Calculated properties

Compound	Symmetry	System	Functional	Result	experimental value
Al15O32RhZn8	R-3m, no. 166	-	r²SCANh	E_form -2.83 eV per atom	-
o-N4Zr3	-	-	HSE06	p-type Fermi surface complexity factor calculated with the HSE06 hybrid functional 1.0; smallest eigenvalue of the HSE06 hole effective mass tensor 0.55 m0; HSE06 hole effective mass along the heaviest direction 1.88 m0; minimum same-k energy spacing between the topmost valence band and the next near the valence band maximum in HSE06 0.19 eV; assured hole complexity factor calculated with the HSE06 hybrid functional 1.0; assured DOS mass m_d* for holes from HSE06 0.82 m0	-
CeGe4Mn2O12	P4/nbm, no. 125	-	r²SCAN+U	theoretical minimum direct band gap 0.63 eV	-
B2Hf2Re	P4/mbm, no. 127	-	r²SCAN	V/N 13.0 Å^3/atom	-
O5SiY2	C2/c, no. 15	-	HSE06	theoretical minimum direct band gap 6.25 eV; density ρ 4.19 g cm⁻³; energy above the lowest-energy combination of other phases 27 meV atom⁻¹	O5SiY2 (phase not stated): density 4.49 g/cm³
pyroxene CaGe2O6Zn	-	-	r²SCAN	Wulff shape elongation 1.21; flatness of the equilibrium crystal habit 1.26; surface area fraction of the dominant form on the equilibrium crystal shape 51 %; average surface energy of the equilibrium crystal shape 0.886 J/m2; E_f of a 5 nm nanoparticle -2.061 eV per atom; ECS sphericity 0.88	-
Mg2SeS	P-4m2	-	r²SCAN	density ρ 2.72 g cm⁻³; energy above the lowest-energy combination of other phases 25 meV atom⁻¹; cohesive energy of the solid 3.77 eV per atom	-
C6Ga3Zr4	P6_3/mmc, no. 194	-	r²SCAN	shear modulus μ 152 GPa; tensile modulus 363 GPa	-
K3Zn2F7	I4/mmm	-	HSE06	theoretical minimum direct band gap 7.82 eV; density ρ 3.57 g cm⁻³; energy above the lowest-energy combination of other phases 0 meV atom⁻¹	-
HfN24V47	Cm, no. 8	-	r²SCAN	net magnetic moment μ 0.00 μB per atom	-
Pu2C3-type C3Th2	-	-	r²SCAN	bulk modulus B 151 GPa	-
C2Mo5	C2/c, no. 15	dilute-limit Li incorporation	r²SCAN	solution energy of Li relative to its pure element 0.80 eV; enthalpy of solution of Li at saturation 0.80 eV; Li impurity relaxation volume Ω_rel -1.8 Å^3	-